The reaction O-H* + RuO4 → O-RuO3(OH)* at a full inhibitor layer of methanesulfonic acid (bound by MeSO3H + OH* → CH3SO3* + H2O; 3.4 per nm²) on a-SiO2 slab with 4.1 surface OH per nm² (surface cell area 1.45 nm², p = 10 Pa) was studied in transition-state theory on HSE06-D3(BJ)//r²SCAN+rVV10 (remark: not checked against measurements; one patch of a glass that a learned potential made; the product can fall back, so it assumes a further step that takes 1 s; the slab has a lower form; with estimated vibrations), where its log10 of the site-normalised net rate (s⁻¹) at 150 °C, parallel reactions not considered equals -32.3, its log10 of the site-normalised net rate (s⁻¹) at 250 °C, parallel reactions not considered equals -28.4 and its log10 of the site-normalised net rate (s⁻¹) at 350 °C, parallel reactions not considered equals -25.8.
Within transition-state theory on r²SCAN+rVV10, the reaction HfCl4 → HfCl3* + Cl* at a full inhibitor layer of (dimethylamino)trimethylsilane (bound by SiMe3(NMe2) → SiC5H14N* + ½ H2; 1.8 per nm²) on clean Pt(111) surface (surface cell area 1.67 nm², p = 10 Pa) (remark: not checked against measurements; from a constrained structure, not a true saddle; the inhibitors move aside, over an unknown barrier; the product can fall back, so it assumes a further step that takes 1 s; the top may be a constrained point on the way into the layer; with estimated vibrations) is found to have a log10 of the site-normalised net rate (s⁻¹) at 150 °C, parallel reactions not considered of -0.4, a log10 of the site-normalised net rate (s⁻¹) at 250 °C, parallel reactions not considered of -0.7 and a log10 of the site-normalised net rate (s⁻¹) at 350 °C, parallel reactions not considered of -2.2.
Within transition-state theory on optB88-vdW//r²SCAN+rVV10, the reaction Hf(NMe2)4 → C8H23HfN4* + H* (by C-H scission; Hf(NMe2)4 = tetrakis(dimethylamido)hafnium) at a full inhibitor layer of N,N-dimethylaniline (bound by PhNMe2 → C8H10N* + ½ H2; 2.0 per nm²), less one molecule per cell, on clean W(110) surface (surface cell area 1.48 nm², p = 10 Pa) (remark: not checked against measurements; assumes that the H is carried off; with estimated vibrations) is found to have a log10 of the site-normalised net rate (s⁻¹) at 150 °C, parallel reactions not considered of -1.2, a log10 of the site-normalised net rate (s⁻¹) at 250 °C, parallel reactions not considered of -2.3 and a log10 of the site-normalised net rate (s⁻¹) at 350 °C, parallel reactions not considered of -3.0.
Within transition-state theory on rev-vdW-DF2//r²SCAN+rVV10, the reaction C6H13S* + H* → HexSH at a full inhibitor layer of hexanethiol (bound by HexSH + OH* → C6H13S* + H2O; 4.2 per nm²) on amorphous HfO2 with 6.7 OH per nm² (1.19 nm² cell) (remark: r2SCAN+rVV10 missed its lab check on layers' densities and losses; one patch of a glass that a learned potential made; the loss may only thin the layer) is found to have a log10 of the site-normalised net rate (s⁻¹) at 150 °C, parallel reactions not considered of 6.8, a log10 of the site-normalised net rate (s⁻¹) at 250 °C, parallel reactions not considered of 9.1, a log10 of the site-normalised net rate (s⁻¹) at 350 °C, parallel reactions not considered of 10.5 and a log10 of the site-normalised net rate (s⁻¹) at 450 °C, parallel reactions not considered of 11.1.
Within transition-state theory on rev-vdW-DF2//r²SCAN+rVV10, the reaction O-H* + Ru(C6H6)(chd) → O-Ru(chd)(C6H6·H)* (Ru(C6H6)(chd) = (benzene)(1,3-cyclohexadiene)ruthenium) on a-Al2O3 slab with 7.2 surface OH per nm² (surface cell area 1.11 nm², p = 10 Pa) (remark: this method missed its lab check on sticking probabilities; a lower path may exist; includes a surface proton's move; one patch of a glass that a learned potential made; the product can fall back, so it assumes a further step that takes 1 s; the slab has a lower form; with estimated vibrations) is found to have a log10 of the site-normalised net rate (s⁻¹) at 150 °C, parallel reactions not considered of -17.5, a log10 of the site-normalised net rate (s⁻¹) at 250 °C, parallel reactions not considered of -16.9, a log10 of the site-normalised net rate (s⁻¹) at 350 °C, parallel reactions not considered of -16.7 and a log10 of the site-normalised net rate (s⁻¹) at 450 °C, parallel reactions not considered of -16.4.
The reaction HexSH → C6H13S* + H* (HexSH = hexanethiol) on bare Ru(0001) (1.01 nm² cell, gas at 10 Pa) was studied in transition-state theory on rev-vdW-DF2//r²SCAN+rVV10 (remark: this method missed its lab check on sticking probabilities; an upper limit; no saddle was found), where its log10 of the site-normalised net rate (s⁻¹) at 150 °C, parallel reactions not considered equals 4.4, its log10 of the site-normalised net rate (s⁻¹) at 250 °C, parallel reactions not considered equals 4.3, its log10 of the site-normalised net rate (s⁻¹) at 350 °C, parallel reactions not considered equals 4.3 and its log10 of the site-normalised net rate (s⁻¹) at 450 °C, parallel reactions not considered equals 4.3.
The reaction GeH4 → GeH3* + H* on chlorine-passivated Si0.5Ge0.5(100)-(2×1) surface with a single Cl on every dimer atom (surface cell area 1.22 nm², p = 10 Pa) was studied in transition-state theory on ωB97M-V//r²SCAN+rVV10 (remark: r2SCAN+rVV10 missed its lab check on sticking probabilities; one random arrangement of the alloy; the product can fall back, so it assumes a further step that takes 1 s; with estimated vibrations), where its log10 of the site-normalised net rate (s⁻¹) at 150 °C, parallel reactions not considered equals -21.0, its log10 of the site-normalised net rate (s⁻¹) at 250 °C, parallel reactions not considered equals -16.6, its log10 of the site-normalised net rate (s⁻¹) at 350 °C, parallel reactions not considered equals -14.2 and its log10 of the site-normalised net rate (s⁻¹) at 450 °C, parallel reactions not considered equals -13.7.
Within transition-state theory on rev-vdW-DF2//r²SCAN+rVV10, the reaction [C4H7O]* + HfCl4 → Cl* + [C4H7O]HfCl3* at a full inhibitor layer of butanal (bound by butanal → C4H7O* + ½ H2; 5.6 per nm²), less one molecule per cell, on clean TiN (100) facet (surface cell area 1.78 nm², p = 10 Pa) (remark: not checked against measurements; from a constrained structure, not a true saddle; in the adsorbed product the ligand only bridges to the surface; the rate leaves out the wait in a deeper state, so may be far too fast; the top may be a constrained point on the way into the layer; with estimated vibrations) is found to have a log10 of the site-normalised net rate (s⁻¹) at 150 °C, parallel reactions not considered of -1.2, a log10 of the site-normalised net rate (s⁻¹) at 250 °C, parallel reactions not considered of -1.1 and a log10 of the site-normalised net rate (s⁻¹) at 350 °C, parallel reactions not considered of -1.3.
Within transition-state theory on HSE06-D3(BJ)//r²SCAN+rVV10, the reaction [C5H7O2]* + RuCp2 → C5H5* + [C5H7O2]Ru(C5H5) (RuCp2 = bis(cyclopentadienyl)ruthenium) at a full inhibitor layer of acetylacetone (enol) (bound by Hacac + NH2* → C5H7O2* + NH3; 3.4 per nm²) on a-Si3N4 with 4.3 NH2/nm² and 4.3 NH/nm² (surface cell area 1.16 nm², p = 10 Pa) (remark: not checked against measurements; from a constrained structure, not a true saddle; its edge-sharing tetrahedra may be unusually reactive; one patch of a glass that a learned potential made; the final products' energy is unknown; the slab has a lower form; with estimated vibrations) is found to have a log10 of the site-normalised net rate (s⁻¹) at 150 °C, parallel reactions not considered of -82.7, a log10 of the site-normalised net rate (s⁻¹) at 250 °C, parallel reactions not considered of -67.0 and a log10 of the site-normalised net rate (s⁻¹) at 350 °C, parallel reactions not considered of -56.3.
The reaction O-[C3H9Si]* + MoO2Cl2 → O-MoOCl2(O[C3H9Si])* at a full inhibitor layer of (dimethylamino)trimethylsilane (bound by SiMe3(NMe2) + H* → SiC3H9* + C2H7N; 2.7 per nm²) on W native oxide, modeled as a-WO3 with 4.1 OH/nm² (surface cell area 1.46 nm², p = 10 Pa) was studied in transition-state theory on HSE06-D3(BJ)//r²SCAN+rVV10 (remark: not checked against measurements; one patch of a glass that a learned potential made; the product can fall back, so it assumes a further step that takes 1 s; with estimated vibrations), where its log10 of the site-normalised net rate (s⁻¹) at 250 °C, parallel reactions not considered equals -15.5, its log10 of the site-normalised net rate (s⁻¹) at 400 °C, parallel reactions not considered equals -12.9 and its log10 of the site-normalised net rate (s⁻¹) at 550 °C, parallel reactions not considered equals -13.0.
Within transition-state theory on rev-vdW-DF2//r²SCAN+rVV10, the reaction TaCl5 → TaCl4* + Cl* at a full inhibitor layer of butanethiol (bound by BuSH → C4H9S* + ½ H2; 6.1 per nm²), less one molecule per cell, on bare Cu(111) (1.48 nm² cell, gas at 10 Pa) (remark: not checked against measurements; the product can fall back, so it assumes a further step that takes 1 s; with estimated vibrations) is found to have a log10 of the site-normalised net rate (s⁻¹) at 250 °C, parallel reactions not considered of -18.7, a log10 of the site-normalised net rate (s⁻¹) at 400 °C, parallel reactions not considered of -17.3 and a log10 of the site-normalised net rate (s⁻¹) at 550 °C, parallel reactions not considered of -16.5.
The reaction GeH4 → GeH3* + H* (opening one of the surface's Si-Si bonds) on Si(100)-(2×1) with H-Si-Si-H surface dimers (one H per dimer atom) (surface cell area 1.18 nm², p = 10 Pa) was studied in transition-state theory on optB88-vdW//r²SCAN+rVV10 (remark: r2SCAN+rVV10 missed its lab check on sticking probabilities), where its log10 of the site-normalised net rate (s⁻¹) at 150 °C, parallel reactions not considered equals -21.0, its log10 of the site-normalised net rate (s⁻¹) at 250 °C, parallel reactions not considered equals -16.5, its log10 of the site-normalised net rate (s⁻¹) at 350 °C, parallel reactions not considered equals -13.4 and its log10 of the site-normalised net rate (s⁻¹) at 450 °C, parallel reactions not considered equals -11.2.
The reaction MoO2Cl2 → MoO2Cl* + Cl* on a-InGaZnO4 slab with 6.9 surface OH per nm² (surface cell area 1.16 nm², p = 10 Pa) was studied in transition-state theory on HSE06-D3(BJ)//r²SCAN+rVV10 (remark: r2SCAN+rVV10 missed its lab check on sticking probabilities; no saddle was found; one patch of a glass that a learned potential made; the adsorbed molecule has a nearly broken bond; the product can fall back, so it assumes a further step that takes 1 s; the slab has a lower form), where its log10 of the site-normalised net rate (s⁻¹) at 150 °C, parallel reactions not considered equals 4.3, its log10 of the site-normalised net rate (s⁻¹) at 250 °C, parallel reactions not considered equals 4.2, its log10 of the site-normalised net rate (s⁻¹) at 350 °C, parallel reactions not considered equals 4.0 and its log10 of the site-normalised net rate (s⁻¹) at 450 °C, parallel reactions not considered equals 2.1.
Within transition-state theory on ωB97M-V//r²SCAN+rVV10, the reaction C4H9S* → C4H8 + S* + H* at a full inhibitor layer of butanethiol (bound by BuSH + OH* → C4H9S* + H2O; 3.1 per nm²) on a-Ta2O5 slab with 4.7 surface OH per nm² (slab cell with a surface area of 1.27 nm²) (remark: r2SCAN+rVV10 missed its lab check on layers' densities and losses; one patch of a glass that a learned potential made; the slab has a lower form) is found to have a log10 of the site-normalised net rate (s⁻¹) at 150 °C, parallel reactions not considered of -12.0, a log10 of the site-normalised net rate (s⁻¹) at 250 °C, parallel reactions not considered of -7.2, a log10 of the site-normalised net rate (s⁻¹) at 350 °C, parallel reactions not considered of -3.9 and a log10 of the site-normalised net rate (s⁻¹) at 450 °C, parallel reactions not considered of -1.5.
Within transition-state theory on rev-vdW-DF2//r²SCAN+rVV10, the reaction HfCl4 → HfCl3* + Cl* on hydroxylated monoclinic ZrO2(-111), with 4.5 bridging OH per nm² (1.33 nm² cell, gas at 10 Pa) (remark: this method missed its lab check on sticking probabilities; an unconfirmed saddle; includes a rearrangement of the surface; the product can fall back, so it assumes a further step that takes 1 s; the product is barely a minimum; the saddle may be that of another motion; with estimated vibrations) is found to have a log10 of the site-normalised net rate (s⁻¹) at 150 °C, parallel reactions not considered of -15.2, a log10 of the site-normalised net rate (s⁻¹) at 250 °C, parallel reactions not considered of -12.3, a log10 of the site-normalised net rate (s⁻¹) at 350 °C, parallel reactions not considered of -10.3 and a log10 of the site-normalised net rate (s⁻¹) at 450 °C, parallel reactions not considered of -8.8.
Within transition-state theory on rev-vdW-DF2//r²SCAN+rVV10, the reaction Ru(tmm)(CO)3 → Ru(tmm)(CO)2* + CO (Ru(tmm)(CO)3 = tricarbonyl(trimethylenemethane)ruthenium) at a full inhibitor layer of acetic acid (bound by AcOH + OH* → C2H3O2* + H2O; 3.8 per nm²) on OH-terminated disordered RuO2 layer on Ru(0001) at 3.8 OH/nm², modelling native ruthenium oxide (surface cell area 1.57 nm², p = 10 Pa) (remark: not checked against measurements; from a constrained structure, not a true saddle; its electronic state is in doubt; one patch of a glass that a learned potential made; the true top may be higher; with estimated vibrations) is found to have a log10 of the site-normalised net rate (s⁻¹) at 150 °C, parallel reactions not considered of -15.2, a log10 of the site-normalised net rate (s⁻¹) at 250 °C, parallel reactions not considered of -12.5 and a log10 of the site-normalised net rate (s⁻¹) at 350 °C, parallel reactions not considered of -10.7.
The reaction O-H* + PH3 → O-PH2* + H2 on amorphous Si2N2O slab bearing NH2 (1.7 nm⁻²), OH (3.4 nm⁻²) and NH (3.4 nm⁻²) (surface cell area 1.18 nm², p = 10 Pa) was studied in transition-state theory on rev-vdW-DF2//r²SCAN+rVV10 (remark: this method missed its lab check on sticking probabilities; its edge-sharing tetrahedra may be unusually reactive; one patch of a glass that a learned potential made; the slab has a lower form; with estimated vibrations), where its log10 of the site-normalised net rate (s⁻¹) at 150 °C, parallel reactions not considered equals -26.2, its log10 of the site-normalised net rate (s⁻¹) at 250 °C, parallel reactions not considered equals -21.0, its log10 of the site-normalised net rate (s⁻¹) at 350 °C, parallel reactions not considered equals -17.4 and its log10 of the site-normalised net rate (s⁻¹) at 450 °C, parallel reactions not considered equals -14.8.